GaBa2Si in P2_1/m; DFT (r2SCAN); plasma energy ħω_p 1.83 eV; rms electron group velocity at E_F 2.93 ×10⁵ m/s; ρ_0λ product 49.0 ×10⁻¹⁶ Ω m²; smallest intraband plasma frequency 0.80 eV; maximum plasma frequency 2.38 eV; resistivity–mean free path product along the best axis 30.2 ×10⁻¹⁶ Ω m²
Mn2Tm in P6_3/mmc; DFT (r2SCAN); plasma energy ħω_p 1.02 eV; rms electron group velocity at E_F 1.02 ×10⁵ m/s; ρ_0λ product 52.1 ×10⁻¹⁶ Ω m²; smallest intraband plasma frequency 0.95 eV; maximum plasma frequency 1.05 eV; resistivity–mean free path product along the best axis 50.0 ×10⁻¹⁶ Ω m²